At the BEEF-vdW on rescaled rev-vdW-DF2 geometries level, inward diffusive transport of N at the mixed Si–Ti termination of Ti5Si3(0001) (weakest-bound N_ads of 2 per cell (4.2 atoms nm⁻²), starting in the first 2.15 Å below the surface and ending 2.15–4.3 Å below it, both at minimum-energy sites, coadsorbates staying on the surface) (remark: not checked against measurements) shows an E_a (overall, without ZPE) of 2.62 eV.
At the transition-state theory on r2SCAN+rVV10 level, the reaction C3H8(g) → CH(CH3)2* + H* (dissociative adsorption; CH(CH3)2 goes to the In adatom and H to the In rest atom) at an adatom and the nearest rest atom (bare In and bare In) on clean InN(0001) surface with indium adatoms in a (2×2) arrangement (A = 1.30 nm² per surface cell) (remark: this method missed its lab check on barriers; its electronic state is in doubt; the path was followed in a higher electronic state; the surface has already gained unpaired spins) shows a log10(k/s⁻¹) from the adsorbed state at 400 °C of -0.4, a log10(k/s⁻¹) from the adsorbed state at 550 °C of 1.9 and a log10(k/s⁻¹) from the adsorbed state at 700 °C of 3.5.
At the optB88-vdW on rev-vdW-DF2 geometries level, an ordered monolayer of the sulfonic acid C4H10O3S (R-SO3H → RSO3* + ½ H2, R = butyl) on Au(111) (clean surface) (3.43 molecules/nm², 1 per cell) (remark: not checked against measurements; noisy by about 0.05 eV; without the herringbone reconstruction) shows a substrate work function before coating of 5.47 eV.
At the LDA on r2SCAN+rVV10 geometries level, a Pca2_1 Hf0.5Zr0.5O2(111) ferroelectric capacitor with Ir(111) electrodes under short-circuit boundary conditions (6 cation planes thick, ordered alloy, fcc Ir strained to fit the film, abrupt single-domain model, polarization counted from cubic fluorite, with 1/2 N added for each outermost cation at its top interface, polarized away from the top interface) (remark: not checked against measurements) shows a normal component of the electric field within the film (negative if directed against the polarisation) of -3.1 MV/cm.